Calculated properties

Formula & Space group & Case & Theory & Remark & Result \\
\hline
CH3NH2 adsorbed on Si-terminated hexagonal MoSi2(10-11) & - & - & detailed balance with unit sticking on RPBE//rev-vdW-DF2 & the same calculation in rev-vdW-DF2 missed its lab check on binding energies & log10 k$_{des}$ (s⁻¹) at 200 °C 11.3; log10 k$_{des}$ (s⁻¹) at 300 °C 12.2; log10 k$_{des}$ (s⁻¹) at 400 °C 12.9 \\
reaction MoO2(acac)2* → MoO2(CH3C(O)CHC(CH2)O)(acac)* + H* on Mo(321) & - & acac: acetylacetonate & harmonic transition-state theory on RPBE//rev-vdW-DF2 & - & log10(k$_f$/s⁻¹) at 200 °C 12.1; log10(k$_f$/s⁻¹) at 300 °C 12.2; log10(k$_f$/s⁻¹) at 400 °C 12.3; log10 of the reverse rate constant in s⁻¹ at 300 °C, per site at unit coverages 4.7; log10 of the reaction probability per incident gas molecule at 300 °C 0.0 \\
ZrO$_2$ with the monoclinic P21/c structure, Sc acceptors on 6.25% of the cation sublattice, O-site vacancies (1.56%) providing charge compensation & - & coherent with the (001) plane of the polar phase at +1% biaxial strain, in its own most stable orientation, one SQS supercell (Zr$_{30}$Sc$_2$O$_{63}$) & HSE06 on r²SCAN+rVV10 geometries & not checked against measurements & total energy difference with respect to the Pca2_1 ferroelectric film -57.0 meV per formula unit \\
polar Pca2₁ phase of ZrO$_2$ with 6.25 cat.% Sc and 3.12 cat.% Mo & - & zero stress, one Zr$_{29}$Sc$_2$MoO$_{64}$ special quasirandom structure (SQS) & r²SCAN+rVV10 & - & effective coordination number around Sc 6.4; mean bond length around Sc 2.149 Å; effective coordination number around Zr 6.7; mean bond length around Zr 2.143 Å; effective coordination number around Mo 5.8; mean bond length around Mo 1.946 Å \\
low-density a-InGaZnO$_4$ (ρ = 4.75 g/cm³) & - & Zn atom (bonded to 3 O; 3.23 Å from the defect) at an O vacancy (charge +2; the missing O was bonded to 1 In, 1 Ga and 1 Zn; nearest metals Zn at 2.0 Å, In at 2.3 Å, Ga at 2.9 Å, Zn at 3.2 Å and Ga at 3.3 Å) & r²SCAN & such values missed their lab check; a learned potential made the glass & QCC C_Q for Zn-67 50.6 MHz; asymmetry η$_Q$ of the quadrupole coupling tensor 0.44 \\
Ta_3/RuO$_2$(110) (clean surface) & - & most stable structure found, including reactions with the surface & GGA-PBEsol & the same calculation in r2SCAN+rVV10 missed its lab check; an atom lies within the surface; it reacts with the surface, and a lower structure may well be missing; the slab's magnetism may be an artefact & −E$_{form}$ per atom of the adsorbed cluster, relative to isolated adatoms (positive = stable) -0.20 eV; E$_f$/atom, referenced to the bulk metal -2.82 eV; per-atom atomisation energy of the adsorbed cluster into gas-phase atoms, leaving the clean slab 11.75 eV \\
O vacancy near the amorphous Al$_2$O$_3$/amorphous In$_3$GaZn$_2$O$_8$ interface & - & 0.4 Å into the a-In$_3$GaZn$_2$O$_8$ from interface 1 & r²SCAN & one site in one model; one charge is only metastable; the glass itself may hold the carrier; the same calculation in HSE06 missed its lab check & thermodynamic transition level ε(+1/0) relative to the valence band maximum of amorphous In$_3$GaZn$_2$O$_8$ 1.19 eV \\
β-Ga$_2$O$_3$ & C2/m & complex of substitutional F on the O site and a missing O atom, charge +1, on the O site with 3 Ga at 1.84 to 1.94 Å, atom: Ga with 2 O at 1.87 to 1.89 Å, 1 F at 2.05 Å and 1 Ga at 2.49 Å, 1.5 Å from the defect & PBEsol ΔSCF on r²SCAN geometries & such values missed their lab check, which had only other elements & ΔE$_B$(Ga 2p) relative to the same site in the perfect lattice 0.44 eV; Ga 2p core-level binding energy shift relative to the average over Ga sites in the perfect crystal 0.51 eV \\
HfZrO4 & Pc & Mg on Hf's site next to a vacancy of O, polar orthorhombic phase, Hf and Zr in alternate (001) planes, charge 0, on the O site with 2 Hf at 2.04 to 2.13 Å and 1 Zr at 2.17 Å & r²SCAN & - & Bader charge on a single Zr atom at 5.5 Å from the defect centre 2.67 e \\
TiCl$_4$ on clean TiC(100) & - & coverage 0.82 × 10¹⁴ cm⁻², molecular state & r²SCAN+rVV10 & - & deformation energy of the surface 0.57 eV; adsorbate preparation energy 2.80 eV; interaction energy of the deformed adsorbate and surface -6.47 eV; ΔE$_c$,nl on adsorption (nonlocal dispersion term) -0.65 eV; change in zero-point energy upon adsorption 0.04 eV; ω$_{max}$ of the adsorbate (harmonic) 687 cm^-1 \\
a-In–Ga–Zn–O with cation ratio In:Ga:Zn = 1:1:4 & - & O atom (bonded to 2 Ga and 1 Zn; 3.04 Å from the defect) at an O vacancy holding one H (charge -1; as H on metal; the missing O was bonded to 1 Ga and 2 Zn; nearest metals Zn at 1.6 Å, Zn at 1.7 Å, Zn at 2.1 Å, Zn at 2.2 Å and Zn at 3.3 Å) & r²SCAN & not checked against measurements; a learned potential made the glass; it may ionize in a larger cell; metals trap two of the electrons, and in HSE06 such forms are almost never as stable as charge +1; includes a lasting rearrangement of the glass; without the cell's charged background, about 0.2 eV higher per unit of positive charge; with the core hole its sign may differ & initial-state oxygen 1s core-electron binding energy minus its mean value in the film without defects 0.13 eV; defect-induced initial-state shift in the O 1s binding energy of the same atom -0.01 eV \\
gas-phase reaction HfCpCl3 + cyclo[OSiH2OSiH2OSiH2] → Hf(OSiH2OSiH2OSiH2Cl)CpCl2 & - & second reactant: a molecular model of a siloxane ring of three Si; surface modeled: silica & PBE0-D3(BJ)//ωB97X-D3(BJ) & not checked against measurements & 298 K reaction enthalpy -19.8 kJ/mol \\
gas-phase reaction PH2(NEt2) → PH3 + EtN=CHMe & - & - & transition-state theory on ωB97M-V//PBE0-D3(BJ) & not checked against measurements & common logarithm of the unimolecular rate coefficient in the high-pressure limit (s⁻¹), 200 °C -23.3; common logarithm of the unimolecular rate coefficient in the high-pressure limit (s⁻¹), 300 °C -16.9; common logarithm of the unimolecular rate coefficient in the high-pressure limit (s⁻¹), 400 °C -12.3 \\
zinc blende AsB & - & substitutional O on the As site, q = +1, O displaced from the lattice site after relaxation & HSE & from a small supercell, whose images affect the defect strongly & interatomic distance from O to each of its 2 nearest B among the neighbours of O and of its original site 1.48 Å; spring constant for stretching between oxygen and each of the 2 closest boron atoms adjacent to it or to its initial position 11.5 eV/Å²; interatomic distance between O and the 3rd through 4th nearest of the boron atoms neighboring it or its unrelaxed position 2.77 Å; O–B stretching force constant for the 3rd to 4th nearest B among the neighbors of O and of its initial site -1.4 eV/Å² \\
tetragonal (P42/nmc) phase of ZrO$_2$ doped with Nd on 18.8% of cation sites, with 4.69% of the O sites vacant for charge compensation & - & zero stress, one Zr$_{26}$Nd$_6$O$_{61}$ special quasirandom structure (SQS) & r²SCAN+rVV10 & the tetragonal cell is distorted, and is tetragonal only on average; nearer to cubic than to tetragonal & effective coordination number around Nd 7.4; mean bond length around Nd 2.406 Å; effective coordination number around Zr 6.6; mean bond length around Zr 2.151 Å; effective coordination number around O 3.4; mean bond length around O 2.177 Å \\
AuCd-type IrMo & - & r²SCAN meta-GGA geometry, axes labelled c, a, b from longest to shortest & r²SCAN + spin-orbit coupling + Boltzmann transport with a constant mean free path & the same calculation in r2SCAN missed its lab check & Hall carrier concentration n$_H$ at 295 K (from the magnitude of the mean R$_H$) 4.69 ×10²² cm⁻³; μ$_{Hall}$/ℓ (T = 295 K, MFP ℓ in nm) 1.81 cm²/Vs \\
N substituting for one Ti atom at a depth of 1.0 Å in Si-terminated C54 TiSi$_2$(111) & - & cell edges a₀ < b₀ < c₀, N sits off the site in the optimized structure & r²SCAN+rVV10 on rescaled rev-vdW-DF2 geometries & the same calculation in rev-vdW-DF2 missed its lab check on pure metals; the clean surface is partly reconstructed & reaction energy of N-for-Ti substitution by NH$_3$ gas, with 3/2 H$_2$(g) and solid Ti as by-products 2.43 eV; seg. energy (ref. like site at depth 4.7 Å, negative favors this site) -2.15 eV \\
free pair of neutral zinc and rhenium atoms & - & most stable electronic state found & scalar-relativistic r²SCAN & - & highest occupied orbital eigenvalue ε$_H$ at 1.4 Å -4.84 eV; highest occupied orbital eigenvalue ε$_H$ at 1.5 Å -4.57 eV; highest occupied orbital eigenvalue ε$_H$ at 1.6 Å -4.36 eV; highest occupied orbital eigenvalue ε$_H$ at 1.8 Å -4.05 eV; highest occupied orbital eigenvalue ε$_H$ at 2 Å -4.23 eV; highest occupied orbital eigenvalue ε$_H$ at 2.2 Å -3.93 eV \\
gas-phase reaction TiCl2(OH)2 → TiCl2(OH) + OH & - & - & PBE0-D3(BJ) & not checked against measurements & bond dissociation enthalpy at 298 K 415.6 kJ/mol; entropy change of the reaction at 298 K and 1 bar 156 J/(mol K) \\
bare W(110) & - & tricarbonyl(1,3-cyclohexadiene)ruthenium adsorbed, 1.13 nm² cell & transition-state theory on optB88-vdW//r²SCAN+rVV10 & not checked against measurements & Arrhenius E$_{des}$ for intact molecular desorption at 250 °C 4.72 eV; 150 °C rate constant for desorption as the intact molecule, as log10(k/s⁻¹) -34.6; 250 °C rate constant for desorption as the intact molecule, as log10(k/s⁻¹) -23.8; 350 °C rate constant for desorption as the intact molecule, as log10(k/s⁻¹) -16.5; 450 °C rate constant for desorption as the intact molecule, as log10(k/s⁻¹) -11.3 \\
solid phase of SiCl$_4$ & - & hypothetical molecular crystal isostructural with its germanium counterpart, space group P21/c, 4 formula units per primitive cell & r²SCAN+rVV10//rev-vdW-DF2 & the same calculation in rev-vdW-DF2 missed its lab check on differences between like compounds & electronic energy change on sublimation (no vibrational terms) 48.5 kJ/mol; enthalpy change on sublimation at 298 K 43.5 kJ/mol \\
Langmuir–Hinshelwood step NH$_3$* + Cl* → NH$_2$* + HCl* on the Si termination of RhSi(011) (structure type MnP, lattice constants b < a < c) & - & - & harmonic transition-state theory on RPBE//rev-vdW-DF2 & - & log10 of the reverse rate constant in s⁻¹ at 300 °C, per site at unit coverages 12.6 \\
beta-Si$_3$N$_4$ (0001) surface bearing 6.0 NH$_2$ and 6.0 NH per nm² & - & etch step (*N)2(*NH)SiF + HF(g) → (*N)(*NH)SiF2 + *NH (HF breaking the Si-N back bond (to *N), with a neighbouring group of the surface as the proton's relay), lateral cell area of 1.50 nm² & transition-state theory on ωB97M-V//r²SCAN+rVV10 with a CCSD(T) cluster correction & r2SCAN+rVV10 missed its lab check on barriers & log10 r (r in s⁻¹ per free site) from the gas phase at 1 Torr, 250 °C -14.1; log10 r (r in s⁻¹ per free site) from the gas phase at 1 Torr, 600 °C -7.5; log10 of the unimolecular rate constant in s⁻¹ at 25 °C, adsorbed state to transition state -26.8; log10 of the unimolecular rate constant in s⁻¹ at 250 °C, adsorbed state to transition state -9.9; log10 of the unimolecular rate constant in s⁻¹ at 600 °C, adsorbed state to transition state -0.9 \\
the gas-phase dissociative ionization e⁻ + CH2BrI → CH2I⁺ + Br + 2 e⁻ & - & - & PBE0-D3(BJ)//ωB97X-D3(BJ) & - & E$_{th}$ (thermochemical, 0 K) 11.18 eV \\